Computed values

## low-density amorphous structure of InGaZnO₄ at 5.24 grams per cubic centimetre, O atom (neighbours Ga at 1.83 Å (which has 4 O), Zn at 1.88 Å (3 O), Zn at 1.90 Å (3 O); 3.28 Å from the defect) at an O vacancy (charge 0; the missing O was bonded to 1 In and 2 Zn; nearest metals In at 1.7 Å, Zn at 1.7 Å, Zn at 2.9 Å, Ga at 3.1 Å and Ga at 3.3 Å)
r2SCAN ΔSCF results
remark: not checked against measurements; a learned potential made the glass
O 1s binding energy relative to the average for oxygen in the defect-free film: 0.86 eV

## a-Al₂O₃ (7.2 OH/nm²), reaction O-H* + Hf(NMe2)4 → O-Hf(NMe2)3* + HNMe2 (Hf(NMe2)4 = tetrakis(dimethylamido)hafnium) at a full inhibitor layer of ethanol (bound by EtOH + OH* → C2H5O* + H2O; 5.4 per nm²), in-plane cell area 1.11 nm², pressure of the gas 10 Pa
transition-state theory on HSE06-D3(BJ)//r2SCAN+rVV10 results
remark: not checked against measurements; a surface atom is drawn up, over an unknown barrier; from a constrained structure, not a true saddle; one patch of a glass that a learned potential made; the slab has a lower form; the top may be a constrained point on the way into the layer; with estimated vibrations
log10(k/s⁻¹) from the adsorbed state at 250 °C: -5.0

## Rh [Fm-3m, no. 225], migration of the I interstitial, via kick-out of Rh by I, at the highest saddle point of the 3D diffusion path, I coordinated by 12 Rh, host Rh displaced from its lattice sites
r2SCAN results
smallest ħω of the three localized I modes in a rigid host lattice: 14 meV
energy quantum of the second-highest of the three localised iodine vibrations with the host held fixed: 15 meV
ħω_max of the three I modes (fixed host): 18 meV

## CH3CH2CH2C adsorbed on Ni/Si-terminated NiSi(111)
rev-vdW-DF2 results
Bader net charge Q_ads: -1.60 e
ΔΦ upon adsorption (1 adsorbate per 1.16 nm²): -0.31 eV
highest harmonic vibrational frequency of the adsorbate: 3013 cm-1

## free-standing (100) slab of monoclinic (P21/c) HfO₂ with 7 cation layers, pristine surface
HSE06 on r2SCAN+rVV10 geometries results
remark: not checked against measurements; the k-mesh can miss a band edge
electron affinity from the bulk band edge for the surface with the higher vacuum level: 3.01 eV
Eea relative to the bulk conduction-band edge (face with the lower vacuum energy): 2.75 eV

## isolated neutral Kr–Ru atom pair, lowest electronic state obtained, classical binary collision, repulsive part of the potential only, energy in the centre-of-mass frame
scalar-relativistic LDA results
remark: not checked against measurements
cross section for momentum transfer at an energy of 100 eV: 4.62 Å²
cross section for momentum transfer at an energy of 300 eV: 2.98 Å²
cross section for momentum transfer at an energy of 1000 eV: 1.64 Å²
cross section for momentum transfer at an energy of 3000 eV: 0.855 Å²

## isolated neutral Si–Mo atom pair, lowest electronic state obtained, classical binary collision, repulsive part of the potential only, energy in the centre-of-mass frame
scalar-relativistic LDA results
remark: not checked against measurements
cross section for momentum transfer at an energy of 100 eV: 3.70 Å²
cross section for momentum transfer at an energy of 300 eV: 2.23 Å²
cross section for momentum transfer at an energy of 1000 eV: 1.09 Å²
cross section for momentum transfer at an energy of 3000 eV: 0.523 Å²

## Si(100) 2×1 with both atoms of every dimer bearing one H, etch step (*Si)2(*SiH)GeF + HF(g) + H2O(g) → (*Si)(*SiH)GeF2 + *SiH + H2O(g) (HF breaking the Ge-Si back bond, with H2O as the proton's relay; Ge in place of the reacting Si atom), in-plane supercell area: 1.18 nm2
transition-state theory on r2SCAN+rVV10 results
remark: this method missed its lab check on barriers
common logarithm of the elementary-step rate constant in s⁻¹ at 25 °C, referenced to the adsorbed state: -16.5
common logarithm of the elementary-step rate constant in s⁻¹ at 250 °C, referenced to the adsorbed state: -4.4
common logarithm of the elementary-step rate constant in s⁻¹ at 600 °C, referenced to the adsorbed state: 2.1

## oxygen-deficient Al-doped rutile TiO₂ (2 Ti-site Al and 1 O vacancy in 16 f.u.), lowest arrangement found, (100) film at -2% biaxial strain, space group Cm, the ideal rutile cell's axes, single domain at 0 K and fixed strain
LDA results
remark: the same calculation in r2SCAN+rVV10 missed its lab check; the rutile cell can't hold a distortion that may lower it; undoped rutile TiO2 comes out much too soft
average total (electronic + ionic) dielectric constant: 94.5
out-of-plane static dielectric constant: 72.3
static dielectric constant along a: 72.6
static κ along the b axis: 57.3
zero-frequency relative permittivity for E ∥ c: 154

## isolated neutral F–Ca atom pair, unrestricted formalism, lowest electronic state obtained
scalar-relativistic r2SCAN results
Nα − Nβ at R = 0.4 Å: 3
Nα − Nβ at R = 0.45 Å: 3
Nα − Nβ at R = 0.5 Å: 3
Nα − Nβ at R = 0.7 Å: 1
Nα − Nβ at R = 0.8 Å: 1
Nα − Nβ at R = 0.9 Å: 1

## 4H-SiC (P63mc) with Sb on 6.25% of the Si sites (3.0×10²¹ cm⁻³), periodic array of neutral dopants, site beside 4 C (quasi-cubic), at the undoped r2SCAN lattice, site symmetry 3m
r2SCAN results
remark: the same calculation in HSE06 missed its lab check; another form is close in energy, and other methods may prefer it
relative change in optical effective mass due to spin-orbit coupling for the undoped host with rigid bands at the same electron density: 0.0 %

## a-SiO₂ (4.1 OH/nm²), reaction O-H* + Hf(MeCp)2Me(OMe) → O-Hf(MeCp)2(OMe)* + CH4 (Hf(MeCp)2Me(OMe) = methoxo(methyl)bis(methylcyclopentadienyl)hafnium) at a full inhibitor layer of bis(dimethylamino)dimethylsilane (bound by SiMe2(NMe2)2 + H* → SiC4H12N* + C2H7N; 2.1 per nm²), 1.45 nm² periodic slab model
HSE06-D3(BJ)//r2SCAN+rVV10 results
remark: not checked against measurements; one patch of a glass that a learned potential made; the slab has a lower form
energy of the transition state with respect to the separated reactants: 0.62 eV
barrier height measured from the adsorbed state: 1.64 eV
shift of the transition-state energy by the inhibitor, inhibited less uninhibited surface, each at its best site: 1.42 eV
adsorbed-product state energy with respect to the isolated reactants: -0.08 eV
energy of the separated products relative to the separated reactants: -0.92 eV